Simulation summary

## B3 AlSb, Co atom occupying an Al lattice site (Co_Al), 300 K, defect conc. 1E20/cm3, q = -1, 3 unpaired e⁻, relaxation-time approx., excl. free-carrier scattering
PBEsol (partly with r²SCAN force constants) + T-matrix and Boltzmann transport results
remark: the same calculation in r2SCAN missed its lab check on dopants that give free carriers; the defect's scattering is probably a little low; leaves out scattering by the defect's spin or reorientation
phonon frequency at 50% cumulative lattice thermal conductivity: 1.2 THz
Λ_ph at 50% cumulative κ_ph: 460 nm

## zinc-blende InP in No. 216, interstitial C atom (C_i), charge state 0, 2 unpaired spins, defect concentration 1e20 cm⁻³, at 300 K in the relaxation time approximation
PBEsol (partly with r²SCAN force constants) + T-matrix and Boltzmann transport results
remark: the same calculation in r2SCAN missed its lab check; leaves out scattering by the defect's spin or reorientation
phonon frequency at 50% cumulative lattice thermal conductivity: 0.97 THz
Λ_ph at 50% cumulative κ_ph: 290 nm

## corundum-type Ga2O3, C atom occupying an O lattice site (C_O), net charge -1, 1 unpaired e⁻, 1E20 defects/cc, temperature 300 K, relaxation-time approx., free-carrier scattering omitted
r²SCAN + T-matrix and Boltzmann transport results
remark: this method missed its lab check on dopants that give free carriers; the defect's scattering is probably a little low; leaves out scattering by the defect's spin or reorientation; the change in the bonds probably reaches beyond the atoms calculated
phonon frequency at 50% cumulative lattice thermal conductivity: 2.5 THz
Λ_ph at 50% cumulative κ_ph: 67 nm

## zinc-blende ZnSe in F-43m, vacancy on Se's site, charge +2, no free-carrier scattering, 1e20 defects/cm³, 300 K, relaxation-time approximation
PBEsol (partly with r²SCAN force constants) + T-matrix and Boltzmann transport results
remark: the same calculation in r2SCAN missed its lab check on dopants that give free carriers; the defect's scattering is probably a little low; a lower structure may have been missed; this charge state may not be the stable one
phonon frequency at 50% cumulative lattice thermal conductivity: 1.0 THz
Λ_ph at 50% cumulative κ_ph: 120 nm